Calculated properties

Mg2MoInO6 (#146)
functional: MS1
net moment: 0.10 μB per atom

LiVPtHg (#216)
functional: HSE12+SOC
mean electron mass: 2.54 electron masses